Calculated properties

formula; space group; case; functional; remark; highest-frequency Γ mode without LO–TO splitting [cm^-1]
Ti3TaN; Pm-3m; -; MACE-MPA-0 (machine-learned potential); without LO-TO splitting; 459
MgCd3Te4; Pmm2; -; r2SCAN; without LO-TO splitting; 252
Zr2CuZn; P4/mmm; -; PBEsol; without LO-TO splitting; 189
RbK3Na2P2; P3m1; on the lattice of RbK3Na2As2; r2SCAN; without LO-TO splitting; 176
Sn3NO4F3; R3; 10 GPa; HSE06; without LO-TO splitting; 1454
CdTl4Sb4Te; R3m; -; PBEsol; without LO-TO splitting; 154
Au4AgIn; C2/m; -1.6% strain applied along the [001] axis; r2SCAN; without LO-TO splitting; 155
Ti2SiSb3; P-4m2; -; SevenNet-l3i5 (machine-learned potential); without LO-TO splitting; 252
wurtzite MgSe; -; +2% (0001) biaxial strain; PBEsol+D3(BJ); without LO-TO splitting; 285
KBa2BiO5; Immm; -3% biaxial strain in the (010) plane, other dimensions held; r2SCAN; without LO-TO splitting; 658
Cs2AsCl5; I4mm; -; PBEsol; without LO-TO splitting; 363
SbSeO; I4/mmm; keeping the BiSeO lattice; PBEsol; without LO-TO splitting; 352
CaMnF6; R-3; -4.5% strain applied along the [0001] axis; HSE06; without LO-TO splitting; 658
Mg4ZnCdS6; C2/m; 20 GPa; r2SCAN; without LO-TO splitting; 454
ScSbS2F2; Pmn21; -; r2SCAN+D3(BJ); without LO-TO splitting; 559
CuAgGa2Se2Te2; P1; keeping the CuAgAl2Se2Te2 lattice; r2SCAN; without LO-TO splitting; 235
In2AlGaTe4; I-42m; -; HSE06; without LO-TO splitting; 319
FeS; P4/nmm; -1% strain applied along the [100] axis; rVV10; without LO-TO splitting; 394
CaMg2Al2N4; Cm; -; r2SCAN; without LO-TO splitting; 795
Mg2ScPd2; C2/m; +0.8% uniaxial strain along [001]; r2SCAN; without LO-TO splitting; 280
CaBe2N2; I4/mcm; -; PET-OMAD-S (machine-learned potential); without LO-TO splitting; 1104
CaBiO3; R3; -; r2SCAN; without LO-TO splitting; 591
K2PdSe2; Immm; -; PBEsol; without LO-TO splitting; 236
BaMgCu2; R3m; -; SevenNet-l3i5 (machine-learned potential); without LO-TO splitting; 232